Q: What does rSCAN give for ZnAl2CGe in P3m1?
A: The computed band gap is 0.00 eV.